| Compound | Space group | Case | Method | Remark | Result | lab value |
|---|---|---|---|---|---|---|
| Bi2O2Se | I4/mmm | at 7.5 GPa | r²SCAN | - | change in volume -7.112 % | - |
| ordered CoNiAs0.25P0.75 | I4mm | under 5 GPa | r2SCAN+SOC | - | volume 11.0 Å³/atom | - |
| Ta2NbVS8 | Pmm2 | - | HISS | - | largest spin moment on one atom 1.701 μB | - |
| Ga6AsSb5 | Pmm2 | - | r²SCAN | - | volume 27.8 Å³/atom | - |
| RbMgInCl6 | P312 | - | PET-OMAD-S (machine-learned potential) | without LO-TO splitting | highest zone-center phonon 299 cm-1 | - |
| Cs2CuAuBr6 | I4/mmm | - | r²SCAN | - | hole mass (harmonic mean over directions) 0.310 m_e | - |
| SiP | R3m | - | HSE06+D3(BJ) | doubtful: it includes the strain energy of another functional's geometry | formation energy -0.15 eV/atom | SiP (Cmc21): formation enthalpy -15 kcal/mol |
| Mn3Co4Ge2 | P-3m1 | - | HSE06 | - | density of states within about 0.2 eV of the Fermi level 0.228 states/eV per atom; spin polarisation near the Fermi level 16.53 %; largest spin moment on one atom 3.894 μB | - |